Computed values

When Al(C₂H₅)₃ on Al/Co-terminated CoAl(110) with 4.4 preadsorbed Cl atoms/nm² (0.91 nm² surface supercell) is calculated with rev-vdW-DF2 (remark: the layer rearranges into a higher form than its reference, and a lower one may exist; an adsorbed state may be short-lived; it may split as it lands), the nearest surface Co distance from adsorbate Al is 2.44 Å, the shortest bond between an Al atom of the adsorbate and an Al atom of the surface is 2.91 Å, the nearest surface Co distance from adsorbate C is 2.10 Å, the r_max(Al–C), adsorbate-internal bonds is 2.46 Å, the internal Al-H bond length of the adsorbate is 1.96 Å and the largest C-C bond length inside the adsorbate is 1.54 Å.